First-principles data

Crystal  Space group  Theory  Remark  Result
Ca2Cu4GaSn3  P-4m2, tetragonal  DFT-r2SCAN  -  main component V_zz of the EFG tensor at Ca 1.00 ×10²¹ V/m²; Ca quadrupolar asymmetry parameter η_Q 0.26; absolute value of eQV_zz/h at the calcium nucleus 0.988 MHz; highest-frequency Ca NQR line 0.210 MHz; main component V_zz of the EFG tensor at Ga -4.33 ×10²¹ V/m²; Ga quadrupolar asymmetry parameter η_Q 0.00
Mg2PtSn2  C2/m, monoclinic  DFT-r2SCAN  -  N_5d(E_F) of Pt in states/(eV·Pt atom) 0.20; N_5s(E_F) of Sn in states/(eV·Sn atom) 0.045; N_5p(E_F) of Sn in states/(eV·Sn atom) 0.51
CuAlCOCl4  P-1  DFT-HSE06  -  computed band gap E_g 5.50 eV
V3Pd13  Amm2, orthorhombic  DFT-r2SCAN  -  3d orbital population per V atom (occupied states) 3.6; occupied V 3d band centre relative to E_F -2.03 eV; 4d orbital population per Pd atom (occupied states) 9.3; occupied Pd 4d band centre relative to E_F -2.95 eV
TaRhPt4  C2/m, monoclinic  DFT-r2SCAN  -  average Ta Bader charge 1.82 e; average Rh Bader charge 0.01 e; average Pt Bader charge -0.46 e
KBeAcF6  P21/m  DFT-r2SCAN  -  3p orbital population per K atom (occupied states) 6.0; K 3p-band center vs. VBM (occupied states) -9.22 eV; 6d orbital population per Ac atom (occupied states) 0.8; Ac 6d-band center vs. VBM (occupied states) -1.73 eV; 5f orbital population per Ac atom (occupied states) 0.4; Ac 5f-band center vs. VBM (occupied states) -1.16 eV
SrLaCuSeS2  Cmcm, orthorhombic  r2SCAN+rVV10  -  absolute value of eQV_zz/h at the lanthanum nucleus 25.9 MHz; highest-frequency La NQR line 5.52 MHz; main component V_zz of the EFG tensor at Cu -1.98 ×10²¹ V/m²; Cu quadrupolar asymmetry parameter η_Q 0.76; absolute value of eQV_zz/h at the copper nucleus 10.5 MHz; highest-frequency Cu NQR line 5.74 MHz
Yb2PdGe6  Cmce, orthorhombic  DFT-r2SCAN  -  volume-normalised absorption cross-section of a small spherical particle in water over 400–700 nm 11 μm²/μm³; volume-normalised absorption cross-section of a small spherical particle in water over 700–1350 nm 5.1 μm²/μm³
Sc3CSb  Pm-3m  DFT-r2SCAN  -  absorptive part of the interband relative permittivity at 3 eV 7.8; absorptive part of the interband relative permittivity at 5 eV 8.3
Ba3Ir4Zn4  I-43m, cubic  DFT-r2SCAN  metallic, and in good metals electrons carry most of the heat  B/G 1.99; speed of longitudinal sound waves 3.76 km s⁻¹; shear-wave speed c_s 2.06 km s⁻¹; mean sound speed 2.30 km s⁻¹; Debye characteristic temperature 243 K; κ_min 0.55 W/m-K
RbKTiCl6  P312, trigonal  r2SCAN+rVV10  -  DOS effective mass m_d* of the conduction band 14 mₑ; effective DOS N_c (T = 300 K) 1.3e+21 cm^-3; ΔE to next CB 0.00 eV; effective mass of holes 19 mₑ; valence-band density-of-states effective mass 25 mₑ; valence band effective density of states N_v at room temperature 3.1e+21 cm^-3
Ga3Ge  Fm-3m, cubic  DFT-r2SCAN  -  absorptive part of the interband relative permittivity at 3 eV 4.5; absorptive part of the interband relative permittivity at 5 eV 0.81